(1 1 0) Ga3AsSb2 surface (Cmc21, no. 36), 4.1-Å-thick slab by r²SCAN (remark: doubtful: it includes the strain energy of another functional's geometry) => γ_surf 0.44 J m⁻²
TaMnSi4 (C2/m, no. 12) by GGA-PBE => separation of the closest pair of atoms 2.535 Å
(1 0 0) Li2AgCd surface (F-43m, no. 216), 11.4-Å-thick slab by GGA-PBEsol => vacuum work function 3.77 eV
MgZnSn2O6 (R3, no. 146) by GGA-PBE => density 5.943 g/cc, average nearest-neighbor distance ⟨d_NN⟩ 2.060 Å, unit-cell edge length a 5.350 Å, cell parameter along the c axis 14.30 Å, average bond length from Zn to its 3 closest atoms 2.057 Å, average bond length from Mg to its 3 closest atoms 2.076 Å
YNb2V4Sn6 (C222) by GGA-PBEsol (remark: doubtful: it includes the strain energy of another functional's geometry) => energy of mixing ΔE_mix (reference states: YNb6Sn6 and YV6Sn6, both in space group P6/mmm) 15.61 meV/atom
(1 1 0) NbAs surface (I41md, no. 109), 7.3-Å-thick slab by MACE-MPA-0 (machine-learned potential) => γ_surf 1.70 J m⁻²
MnAl (Pm-3m, no. 221) by GGA-PBEsol => density of electronic states g(E) within roughly 0.4 eV on either side of the Fermi level 0.927 states/eV per atom, spin polarization near the Fermi level -75.27 %, maximum site-projected spin moment 1.830 μB [experiment: MnAl (τ, P4/mmm): ordered moment 1.94 μB (for Mn)]
A-La2O3, Ba-on-La substitution (Ba_La), 1 of 12 replaced by GGA-PBE => total magnetization of the cell 0.990 μB, maximum site-projected spin moment 0.075 μB
Sb2S3 (R-3m), sheet, 2 layers by r2SCAN+D4 => valence band maximum below the vacuum level 5.66 eV
K2BrCl (P4/mmm, no. 123) by GGA-PBEsol => static relative permittivity 5.7
BiSbSeTe2 (P2/m, no. 10) by rev-vdW-DF2 => min. optical phonon freq. at Γ (imag. as negative) 41.67 cm^-1
ZrN (P63/mmc, no. 194), neutral vacant Zr site (Va_Zr), 36-atom simulation cell by GGA-PBE => density of electronic states g(E) within roughly 0.4 eV on either side of the Fermi level 0.286 states/eV per atom
Sn2SSe3 (P3m1, no. 156), N-on-S substitution (N_S), 1 of 4 replaced by HSE (remark: doubtful) => calculated widest gap in the density of states around E_F 0.366 eV
normal spinel Zn2SnO4 by r2SCAN+D3(BJ)-ATM => v_L (polycrystal) 6.193 km s⁻¹, polycrystalline shear wave velocity 2.877 km s⁻¹, θ_D from elastic constants 428.1 K
TaVSb2O10 (Cm, no. 8) by DFT-LDA => density 5.805 g/cc, average nearest-neighbor distance ⟨d_NN⟩ 1.857 Å, unit-cell edge length a 7.611 Å, unit-cell parameter b 7.493 Å, cell parameter along the c axis 6.644 Å, β (conventional cell) 106.4 °
Ga2PSb (R3m, no. 160) by GGA-PBE => formation enthalpy -0.21 eV/atom
CrPCl (P3m1, no. 156) by HSE => total magnetic moment per atom 0.67 μB per atom
Hf2Zr3S10, sheet by r²SCAN => unit-cell edge length a 3.679 Å, unit-cell parameter b 16.01 Å, vertical distance between the top and bottom atoms 2.893 Å
(11-20) PtPdSi4 surface (R-3m, no. 166), 4.4-Å-thick slab by PET-OMat-S (machine-learned potential) => γ_surf 0.88 J m⁻²
(1 1 1) L12 MnNi3 surface, 6.2-Å-thick slab by RPBE => total magnetic moment per atom 1.41 μB per atom
GeSiCSn (R3m, no. 160) by SevenNet-l3i5 (machine-learned potential) => formation enthalpy 0.34 eV/atom
NaI, (110) film, thickness of about 11 Å, with substitution of the outermost Na by Rb by GLLB-SC => calculated smallest direct gap 7.015 eV
In2AlAs3 (I-4m2, no. 119) by PET-MAD-S 1.6 (machine-learned potential) => atomic volume 26.4 Å3/atom
RbNa3Mg4F12 (Im-3m, no. 229) by GGA-PBE (remark: doubtful: the cell and its end members may not have kept one structure) => energy of mixing ΔE_mix (reference states: RbMgF3 and NaMgF3, both in space group Pm-3m) 4.816 meV/atom